DFT (r2SCAN) predicts that the (110) surface of Ag3CuAl3 (I4mm) (4.2 Å film) has a surface energy of 0.99 J/m².

MACE-MPA-0 (machine-learned potential) gives the (100) surface of Pt2PdB (Cmcm) (6.7 Å film) a surface energy of 1.53 J/m².

DFT (r2SCAN) gives the (11-20) surface of Hf4InC2As (P-6m2) (5.0 Å film) a surface energy of 2.23 J/m².

DFT (PBEsol) gives the monoclinic YNiZn3 (010) surface (#11) (6.0 Å thick layer) a surface energy of 1.35 J/m².

WC gives the (10-10) surface of K2HfH6 (P-62m) (10.9 Å film) (remark: doubtful: it includes the strain energy of another functional's geometry) a surface energy of 0.40 J/m².

DFT (PBEsol) predicts that the rhombohedral Sc4AgCu2Ga (10-10) surface (#166) (5.4 Å thick layer) has a surface energy of 1.51 J/m².

PET-OMat-S (machine-learned potential) gives the tetragonal FeNiCu2 (110) surface (#99) (7.1 Å thick layer) a surface energy of 1.98 J/m².

hybrid DFT (HSE06) gives the (100) surface of CaRuCoSi2 (I-4m2) (12.0 Å film) (remark: doubtful: it includes the strain energy of another functional's geometry) a surface energy of 2.03 J/m².